DFT results

Compound, System, Functional, Remark, ω_harm [cm⁻¹]
α-cristobalite SiO2(101) with 4.9 single silanols per nm², "gain peak (mostly the rock of CH3 bonded to N) in the infrared difference spectrum (after less before, reacting groups only, field normal to the surface, 20 cm-1 line width) of the step O-H* + HfCp(NMe2)3 → O-Hf(C5H5)(NMe2)2* + HNMe2, 1.6 nm² cell", r2SCAN+rVV10, such values missed their lab check in r2SCAN+rVV10; the product may have lower forms, 1103
bare Si(001) slab with the (2×1) reconstruction, "band of the Ge-Si stretch of SiH bonded to two Cl and Ge (mixed with the motion of the slab's own bonds; one mode per cell) at the reacting site after the step SiH2Cl2(g) → SiHCl2* + H* (at the two atoms of one dimer (bare Si and bare Ge)), computational cell 2.4 nm² in area", DFT (PBEsol), the product may have lower forms, 348